compound	symmetry	case	theory	remark	result
RbK₂OsO₄	I4̄m2, tetragonal	-	WC	doubtful: it includes the strain energy of another functional's geometry	formation energy -1.49 eV per atom
ScSeS(100)	P1̄, triclinic	11.2 Å film	PBEsol	-	surface energy 0.62 J/m²
LiMoOsAl(110)	F4̄3m, cubic	10.6 Å film	HSE06	-	density of states within about 0.2 eV of the Fermi level 0.420 states/eV per atom
MoMnFeAl	F-43m	Cd substituting for Mn, 1 in 8	OFR2	-	density of states within about 0.4 eV of the Fermi level 0.457 states/eV per atom
Au₈InSn₂	C2/m, monoclinic	-	PBEsol	-	volume 18.6 Å³ per atom
LiCu₂SbSe₄	I4̄2m, tetragonal	antimony-site lead, 1 in 4	AM05	-	computed gap between filled and empty levels 0.000 eV
Ni₃Si₄(010)	C2/m, monoclinic	5.4 Å film	PBEsol	-	density of states within about 0.2 eV of the Fermi level 0.412 states/eV per atom
CsTiO6I	P312	-	vdW-DF3-opt2	-	computed widest gap near the Fermi level 2.010 eV; computed gap between filled and empty levels 2.010 eV
La2Au4InGa3	P-4m2	neutral La interstitial, 30-atom cell, from the pure elements	mBEEF	doubtful: it includes the strain energy of another functional's geometry	formation energy 1.81 eV
Ba₂Cu₄GeSb₃	C222, orthorhombic	antimony-site bismuth (4-fold site), 1 in 9	r2SCAN+SOC	doubtful: it includes the strain energy of another functional's geometry	substitution energy 0.50 eV
Sr₂IrO₃(100)	Immm, orthorhombic	7.3 Å film	r2SCAN	-	mean distance to the nearest neighbour 2.128 Å; distance between the film's outermost nuclei 5.307 Å; shortest distance between two atoms 1.914 Å
infinite-layer PrNiO₂	-	-	PBEsol	-	volume 11.8 Å³ per atom
Ba2Pt3Zn6	P31m	neutral Zn interstitial, 33-atom cell, from the pure elements	PBEsol	-	formation energy -0.07 eV
YScCTe	P63mc	-	PET-OMAD-S (machine-learned potential)	-	lowest optical phonon at the zone centre (negative if imaginary) 78.28 cm⁻¹
Ni₃Cu₄	C2/m, monoclinic	-	MEAM (force field)	-	bulk modulus 162 GPa
Ag₂S(001)	P2₁2₁2₁, orthorhombic	10.6 Å film	PET-OMAD-S (machine-learned potential)	-	surface energy 0.41 J/m²
IrRhNi₂(100)	I4̄m2, tetragonal	7.2 Å film	MS1	-	density of states within about 0.2 eV of the Fermi level 1.444 states/eV per atom
AgRh₃Pt₅	Fmm2, orthorhombic	-	PET-OMAD-S (machine-learned potential)	-	volume 14.6 Å³ per atom
HfNi2ZnAl4	I4/mmm	W substituting for Hf, 1 in 4	r2SCAN	-	substitution energy 1.16 eV
NaCuF₃(100)	Pnma, orthorhombic	8.3 Å film	HSE06	-	electron affinity 4.19 eV
ordered MoS₁.₅Te₀.₅	Pmc2₁, orthorhombic	-	rVV10	without LO-TO splitting	highest zone-center phonon 414 cm⁻¹
Cs₂Pt₂NiSe₄(110)	Fmmm, orthorhombic	5.7 Å film	PET-OMat-S (machine-learned potential)	-	surface energy 0.57 J/m²
La₉In₃N₂	P3̄m1, trigonal	nitrogen-site oxygen, 1 in 4	PBEsol	-	density of states within about 0.4 eV of the Fermi level 0.921 states/eV per atom
PdAuAl4	P4/mmm	(101) surface, 6.9 Å film	r2SCAN	-	density of states within about 0.2 eV of the Fermi level 0.522 states/eV per atom
Ni₇Si	Fm3̄m, cubic	neutral carbon interstitial, 32-atom cell, Ni-rich	r2SCAN-L	doubtful: it includes the strain energy of another functional's geometry	formation energy 1.84 eV
BaSrGe2	Pmc21	(010) surface, 12.5 Å film	PET-MAD-S 1.6 (machine-learned potential)	-	surface energy 0.72 J/m²
Hf₆AlN(112̄0)	R3̄, rhombohedral	8.3 Å film	PBEsol	-	surface energy 2.14 J/m²
HfSe₃	P2₁/m, monoclinic	-	r2SCAN+D3(BJ)	-	density of states within about 0.4 eV of the Fermi level 0.084 states/eV per atom
KInO₂	R3̄m, rhombohedral	indium-site silicon, 1 in 7	SevenNet-l3i5 (machine-learned potential)	-	substitution energy -0.77 eV
Mg₃Ag₂Ga₉(010)	C2/m, monoclinic	9.6 Å film	r2SCAN	-	work function 4.43 eV
LiZrRhSn	F-43m	-	PET-OMAD-S (machine-learned potential)	-	volume 16.4 Å³ per atom
ScHfAu₄	P4/mmm, tetragonal	-	PET-OMAD-S (machine-learned potential)	-	bulk modulus 145 GPa